{"compound": "α-Ti", "system": "+4.5% [11-20] uniaxial strain, lateral dimensions fixed", "method": "MEAM (force field)", "energy relative to the unstrained cell [meV/atom]": 16.98, "uniaxial stress, positive in tension [GPa]": 6.564}
{"compound": "trigonal Hf4W2BN", "space_group": "P-3m1", "method": "GGA-PBE", "energy of formation [eV per atom]": -0.28}
{"compound": "orthorhombic ordered W0.5Mo1.5Ta0.5Nb0.5", "space_group": "Cmm2", "method": "PET-OMat-S (machine-learned potential)", "shear modulus (Hill average) [GPa]": 83.79, "Young's modulus (Hill average) [GPa]": 224.6, "Poisson's ratio (Hill average)": 0.340, "longitudinal speed of sound in a polycrystal [km/s]": 5.274, "transverse speed of sound in a polycrystal [km/s]": 2.596, "elastic Debye temperature [K]": 340.2}
{"compound": "cubic AlAs", "method": "PBE+D3(BJ)", "theoretical smallest direct gap [eV]": 2.125, "experiment": "smallest direct gap 2.9 eV (300 K)"}
{"compound": "InGaN2", "space_group": "P3m1", "method": "r²SCAN", "energy of formation [eV per atom]": -0.28}
{"compound": "Pb2ZrSnO6", "space_group": "R3m", "method": "revTPSS", "volume [Å³ per atom]": 14.4}
{"compound": "tetragonal ordered Ba0.5Ca0.5ZrO3", "space_group": "P4/mmm", "system": "in the SrCaZr2O6 lattice", "method": "GGA-PBE", "mean electron mass [electron masses]": 0.50}
{"compound": "NiBi2HfO6", "space_group": "R3", "method": "GGA-PBEsol", "mean electron mass [electron masses]": 1.30}
{"compound": "hexagonal ReSeTe", "space_group": "P-6m2", "method": "GGA-PBE", "density of states within about 0.2 eV of the Fermi level [states/eV per atom]": 0.858, "spin polarisation near the Fermi level [%]": 11.82, "largest spin moment on one atom [μB]": 0.487}
{"compound": "trigonal GeInSb3S7", "space_group": "P3m1", "system": "in the GeBiSb3S7 lattice", "method": "optB86b-vdW", "hole mass (harmonic mean over directions) [m_e]": 1.573}
{"compound": "spinel MgSc2Se4", "method": "GGA-PBEsol", "density [g/cm³]": 4.191, "mean distance to the nearest neighbour [Å]": 2.591, "lattice constant a [Å]": 11.09, "mean distance from the Se site to its 4 nearest neighbours [Å]": 2.653, "experiment": "a = 11.118 Å (spinel)"}
{"compound": "hexagonal Ag2In", "space_group": "P6_3/mmc", "system": "under 10 GPa pressure", "method": "GGA-PBE", "density of states within about 0.2 eV of the Fermi level [states/eV per atom]": 0.203}